DFT results

Task: estimate the ωB97M-V//ωB97X-D3(BJ) result for the Cl⁻ + GaCl(PH₃)⁺ ion-pair channel of gas-phase GaCl₂(PH₃) under electron impact (remark: not checked against measurements).
Answer: 0 K thermochemical threshold energy 7.04 eV

Task: estimate the CCSD(T)//ωB97X-D3(BJ) result for the gas-phase dissociative electron attachment e⁻ + MoCpH → MoH⁻ + Cp (remark: not checked against measurements; some of this molecule's thresholds have a large triples correction; a ground state's spin is unsure; spin-contaminated).
Answer: 0 K thermochemical threshold energy 2.67 eV

Task: estimate the PBE0-D3(BJ)//ωB97X-D3(BJ) result for the gas-phase electron-impact dissociative ionization e + MgCl(NH₂) → MgCl⁺ + NH₂ + 2e (remark: not checked against measurements).
Answer: 0 K thermochemical threshold energy 11.16 eV

Task: estimate the r2SCAN-D4//ωB97X-D3(BJ) result for the gas-phase dissociative ionization e⁻ + SiI(OMe) → SiI⁺ + OCH3 + 2 e⁻ (remark: not checked against measurements).
Answer: 0 K thermochemical threshold energy 11.76 eV

Task: estimate the CCSD(T)//ωB97X-D3(BJ) result for the gas-phase dissociative ionization e⁻ + nBu → 1-C4H8⁺ + H + 2 e⁻ (parent molecule: butyl radical) (remark: not checked against measurements).
Answer: 0 K thermochemical threshold energy 10.94 eV

Q: What does ωB97M-V//ωB97X-D3(BJ) give for the gas-phase dissociative ionization e⁻ + BeF → Be⁺ + F + 2 e⁻ (remark: not checked against measurements; unsure, as CCSD(T) disagrees)?
A: The 0 K thermochemical threshold energy is 14.71 eV.

Q: What does ωB97M-V//ωB97X-D3(BJ) give for the ionizing electron–molecule collision e + Ge(SiH₃) → SiH₃ + Ge⁺ + 2e in the gas phase (remark: not checked against measurements)?
A: The 0 K thermochemical threshold energy is 10.02 eV.

Q: What does B2GP-PLYP-D3(BJ)//ωB97X-D3(BJ) give for the gas-phase ion-pair formation e⁻ + ZrCp(NMe2) → Zr(NMe2)⁺ (rearranged) + Cp⁻ + e⁻ (remark: not checked against measurements)?
A: The 0 K thermochemical threshold energy is 8.39 eV.